- bare Mo(110) versus amorphous Si3N4 with 4.3 NH2 and 4.3 NH per nm², initial uptake of bis(tert-butylimido)bis(dimethylamido)molybdenum after the inhibitor acetic acid (100 Pa; a full layer wherever it stays), precursor at 10 Pa: transition-state theory on rev-vdW-DF2//r2SCAN+rVV10 (no better than guessing on published processes) (remark: this method missed its lab check on sticking probabilities; first steps on ideal surfaces, not a film's selectivity; one patch of a glass that a learned potential made; the slab has a lower form; this approach missed its lab check on selectivity; uptake on Si3N4 is rough) log10 of the relative uptake rate on Mo(110) versus Si3N4 at 150 °C 7.3